Calculated properties

BaCdO2 in Pnma
functional: r2SCANh
net magnetization: 0.00 μ_B/atom

cubic Al3Cr in Pm-3m, element: Al
functional: r2SCAN, with a core hole
mean Al 2p3/2 BE (with core hole): 72.58 eV
site-to-site spread in Al 2p3/2 binding energy (max − min): 0.00 eV

rhombohedral AlCdSbTe in R3m
functional: full matrix elements in PBEsol, on HSE06's bands
hole mobility μ_h (full matrix elements): 330 cm²/(V s)

triclinic Ga4Sc4O11 in P1
functional: r²SCAN
r2SCAN high-frequency relative permittivity: 5.38

AlVO4 in P3121
functional: HSE
computed energy gap: 5.22 eV

tetragonal In3Mg5Na2 in I4/mmm
functional: r2SCAN+rVV10
shear modulus of elasticity: 16 GPa
Young's modulus E: 40 GPa

AlB2-type TiB2
functional: phonons alone in r2SCAN, at 300 K
conduction-electron mean free path at 300 K calculated with r2SCAN plus any correction for spin-orbit interaction: 37.8 nm
phonon-limited electrical resistivity at 300 K (r2SCAN, including any spin-orbit correction): 6.69 μΩ cm

trigonal Al2Mg2S5 in P-3m1
functional: Boltzmann equation in r2SCAN+rVV10
relative coherence contribution to the lattice thermal conductivity at 300 K (BTE, r2SCAN): 1.69 %
r2SCAN+rVV10 anisotropy ratio (max/min) of the lattice thermal conductivity at 300 K: 10.5
lattice thermal conductivity along the least conductive direction at 300 K (BTE, r2SCAN): 1.46 W/(m K)
mean relative phonon linewidth at 300 K (dispersion-corrected r2SCAN): 1.3 %
mean κ_lat at T = 300 K obtained by solving the phonon Boltzmann equation with r2SCAN force constants: 10.75 W/(m K)

monoclinic Sc5Te8 in C2/m
functional: r2SCAN+rVV10
atomic volume: 30.1 Å^3/atom

hexagonal Ga2La in P6/mmm
functional: r2SCAN, from the optical spectrum
Drude plasma energy ħω_p: 3.84 eV

orthorhombic In2ScCl5 in Pnma
functional: r2SCAN+rVV10
calculated density: 3.44 g cm⁻³
energy above the lowest-energy combination of other phases: 11 meV atom⁻¹
cohesion energy: 3.74 eV/atom

orthorhombic Ti3CBi in Cmcm
functional: Meep, on r2SCAN
dense-line contrast of the mask: 92.2 %
mask-induced best-focus difference between two pitches: 9.5 nm

tetragonal NbHf4N4 in I4/m
functional: r2SCAN, from the optical spectrum
Drude plasma energy ħω_p: 3.84 eV

monoclinic GaLaTe2 in P21/m, temperature: 300
functional: GGA-PBEsol
lattice thermal conductivity κ_l parallel to c at T = 300 K from Boltzmann transport calculations with the PBEsol functional: 1.54 W/(m K)

La3Al2Sn2 in Immm
functional: r2SCAN+rVV10
net magnetization: 0.00 μ_B/atom

tetragonal Al2Ca3O6 in I4/mmm
functional: HSE
computed direct gap E_g^dir: 4.41 eV
calculated density: 3.55 g cm⁻³
energy above the lowest-energy combination of other phases: 54 meV atom⁻¹
experiment: Al2Ca3O6 (cubic, Pa-3): density 3 g/cm³ (theoretical)

chalcopyrite BeGeP2
functional: HSE
computed energy gap: 1.62 eV

orthorhombic WB (130)
functional: r²SCAN
work function: 4.81 eV

orthorhombic V3N2 in Pmn21
functional: r²SCAN
largest site-resolved magnetic moment: 0.55 μB
μ_0M: 0.00 T
absolute spin polarisation at the Fermi level: 0.00 %

Ga4GeSb2Te in I-4, start: r²SCAN, carriers: holes
functional: G0W0 from r2SCAN, with spin-orbit coupling where it matters, at 300 K
m*_DOS (holes, G0W0): 0.27 m₀

tetragonal Ir3Si in I4/mcm
functional: GGA-PBEsol
atomic volume: 13.6 Å^3/atom

Nd3CuGeS7 in P63
functional: r²SCAN
atomic volume: 21.9 Å^3/atom

cubic TiOS in P213, temperature: 300
functional: Boltzmann equation in PET-MAD, on a structure that the potential relaxed and DFT didn't
relative coherence contribution to the lattice thermal conductivity at 300 K (BTE, machine-learned potential): 4.74 %
Γ_4ph/Γ_total of heat-carrying modes (300 K, BTE, ML potential): 2.9 %
cutoff MFP giving half of the total lattice thermal conductivity at 300 K by the BTE with a machine-learned force field: 16.8 nm
MLIP lattice thermal conductivity in the a direction at 300 K from the phonon BTE: 6.59 W/(m K)
lattice thermal conductivity κ_b at 300 K from BTE calculations with an ML potential: 6.59 W/(m K)
lattice thermal conductivity κ_L in the c direction at 300 K from the phonon BTE with a machine learning interatomic potential: 6.59 W/(m K)

orthorhombic V2NbC in Cmmm
functional: r²SCAN
net magnetization: 0.00 μ_B/atom

orthorhombic Ru3Co5 in Cmmm
functional: r2SCAN+DMFT at 600 K with a fixed double counting
remark: with mostly assumed scattering
paramagnetic-state electron thermal conductivity at 600 K from dynamical mean-field theory: 62.3 W/(m K)

trigonal LaGeSbO6 in P312
functional: HSE
computed energy gap: 5.52 eV

monoclinic Al4W in Cm
functional: r²SCAN
calculated density: 6.12 g cm⁻³
energy above the lowest-energy combination of other phases: 34 meV atom⁻¹
cohesion energy: 4.62 eV/atom
electronic DOS g(E_F): 0.33 per eV per atom
experiment: density 6.04 g/cm³ (X-ray)

Sc2CrGe2 in P4/mbm, no spin
functional: r²SCAN
incompressibility: 119 GPa

VFeSi2 in P21
functional: r2SCAN, Reuss's bound at 300 K
B_R (300 K, r2SCAN): 155.4 GPa

Magnéli phase Ti4O7
functional: r2SCAN+DMFT at 600 K with no U on the anions, paramagnetic, from the conductivity under 0.5 eV
plasma energy from the DMFT conductivity integrated up to 0.5 eV: 2.01 eV

trigonal TiRhSbO6 in P312
functional: r²SCAN
BTE-calculated LTC along the a axis at 300 K using r2SCAN: 25.08 W/(m K)
κ_lat,b (300 K, BTE, r2SCAN): 25.08 W/(m K)
κ_L along c at 300 K (r2SCAN-BTE): 35.09 W/(m K)
phonon mean free path at 50% cumulative lattice thermal conductivity at 300 K (BTE, r2SCAN): 112.0 nm
κ_L (avg., isotopically pure, 300 K, r2SCAN-BTE): 28.59 W/(m K)
Γ_4ph/Γ_total of heat-carrying phonons at 300 K (r2SCAN, BTE): 3.2 %

La2SnSe in I41/amd
functional: HSE
formation energy from the elements: -1.57 eV/atom